Simulation summary

gaseous SiCl3(acac), name: (acetylacetonato)trichlorosilane by G0W0@ωB97X-D3(BJ)//ωB97X-D3(BJ) (remark: not checked against measurements) → ionisation energy of occupied level 27, counted from the highest, degenerate levels grouped 26.2 eV, ionisation energy of occupied level 28, counted from the highest, degenerate levels grouped 32.8 eV, ionisation energy of occupied level 29, counted from the highest, degenerate levels grouped 33.6 eV